Calculated properties

| crystal | case | theory | remark | result |
|---|---|---|---|---|
| model of the native oxide film on cobalt, wurtzite CoO(0001) with bridging OH at a surface density of 5.7 nm⁻² | reaction O-H* + MoO2Cl2 → O-MoO2Cl* + HCl, 1.40 nm² cell | r2SCAN+rVV10 | a structure isn't fully relaxed; other bonds change too | dTS(H–Cl) of the bond formed in the reaction 1.84 angstrom; dTS(Mo–O) of the bond formed in the reaction 2.09 angstrom; dTS(O–H) of the bond cleaved in the reaction 1.01 angstrom; lower bound on ν_imag of the transition state 112 1/cm |
| AlN(10-10) with OH on every surface Al and H on every surface N, one per atom | reaction O-H* + HfCl4 → O-HfCl3* + HCl (first ligand exchange), 0.93 nm² cell | r2SCAN+rVV10 | - | d(H–Cl) at the TS (bond formed) 1.69 angstrom; d(Hf–O) at the TS (bond formed) 2.08 angstrom; d(O–H) at the TS (bond cleaved) 1.08 angstrom; d(Hf–Cl) at the TS (bond cleaved) 3.19 angstrom; lower bound on ν_imag at the transition state 81 1/cm |
| α-cristobalite SiO2(101) surface with a single-silanol density of 4.9 nm⁻² | reaction O-HfCl3* + HCOOH → O-HfCl2(O2CH)* + HCl (co-reactant's ligand exchange; following O-H* + HfCl4 → O-HfCl3* + HCl; the grafted Hf is bonded to one O and one OH of the surface), 1.63 nm² cell | r2SCAN+rVV10 | the saddle may be that of another motion | d(H–Cl) at the TS (bond formed) 1.40 angstrom; d(Hf–O) at the TS (bond formed) 2.01 angstrom; d(O–H) at the TS (bond cleaved) 1.44 angstrom; d(Hf–Cl) at the TS (bond cleaved) 4.25 angstrom; lower bound on ν_imag at the transition state 27 1/cm |
| otherwise H-covered Si(001)-2×1 with its in-plane lattice constant strained by +3.0% | reaction Cl* + H* → HCl(g) (recombinative desorption; both atoms leave one Si atom) with both atoms from the first of two neighbouring top atoms that aren't dimerised (SiH-Cl and SiH-H), 2.51 nm² cell | r2SCAN+rVV10 | - | d(H–Cl) at the TS (bond formed) 1.43 angstrom; d(Si–H) at the TS (bond cleaved) 1.83 angstrom; d(Si–Cl) at the TS (bond cleaved) 2.91 angstrom; lower bound on ν_imag at the transition state 109 1/cm |
| otherwise H-covered Ge(001)-2×1 with its in-plane lattice constant strained by −3.0% | reaction Cl* + H* → HCl(g) (recombinative desorption; both atoms leave one Ge atom) with both atoms from the first of two neighbouring top atoms that aren't dimerised (GeH-Cl and GeH-H), 2.41 nm² cell | r2SCAN+rVV10 | - | d(H–Cl) at the TS (bond formed) 1.59 angstrom; d(Ge–H) at the TS (bond cleaved) 1.69 angstrom; d(Ge–Cl) at the TS (bond cleaved) 2.69 angstrom; lower bound on ν_imag at the transition state 703 1/cm |
| Ru(0001) clean surface | reaction Cl* + H* → HCl (ligand's removal by adsorbed hydrogen; following HCl → Cl* + H*), 1.01 nm² cell | r2SCAN+rVV10 | - | d(H–Cl) at the TS (bond formed) 1.33 angstrom; TS bond length r(H–Ru), shortest of 3 bonds broken in the reaction 2.71 angstrom; length of the longest of 3 scissile H–Ru bonds in the TS geometry 3.82 angstrom; TS bond length r(Cl–Ru), shortest of 3 bonds broken in the reaction 2.59 angstrom; length of the longest of 3 scissile Cl–Ru bonds in the TS geometry 3.96 angstrom; lower bound on ν_imag at the transition state 234 1/cm |
| hydroxylated monoclinic ZrO2 (-111) surface with a bridging OH density of 4.5 nm⁻² | reaction O-H* + MoOCl4 → O-MoOCl3* + HCl, 1.33 nm² cell | r2SCAN+rVV10 | - | dTS(H–Cl) of the bond formed in the reaction 1.74 angstrom; dTS(Mo–O) of the bond formed in the reaction 2.01 angstrom; dTS(O–H) of the bond cleaved in the reaction 1.05 angstrom; dTS(Mo–Cl) of the bond cleaved in the reaction 3.10 angstrom; lower bound on ν_imag of the transition state 135 1/cm; ΔE_ZPE of the transition state with respect to the isolated reactants -0.05 eV |
| otherwise H-terminated 1 ML Ge on Si(001)-(2×1) | reaction Cl* + H* → HCl(g) (recombinative desorption; both atoms leave one Ge atom) with both atoms from the first of two neighbouring top atoms that aren't dimerised (GeH-Cl and GeH-H), 2.36 nm² cell | r2SCAN+rVV10 | - | d(H–Cl) at the TS (bond formed) 1.57 angstrom; d(Ge–H) at the TS (bond cleaved) 1.70 angstrom; d(Ge–Cl) at the TS (bond cleaved) 2.70 angstrom; lower bound on ν_imag at the transition state 651 1/cm |